Al substituting for Cu at the Σ5 (310)[001] symmetric tilt grain boundary in θ-CuAl<sub>2</sub>, on an Cu site 2.0 Å from the boundary plane, one antisite atom per 0.91 nm²; r2SCAN meta-GGA (remark: not checked against measurements); segregation energy from a substitutional site in bulk CuAl2 (negative if bound) -0.03 eV